Calculated properties

compound  symmetry  theory  mixing enthalpy with respect to P3m1 CsAlBiH and P3m1 KAlBiH [meV atom⁻¹]
rhombohedral CsK2Al3Bi3H3  R3, no. 146  WC  2.617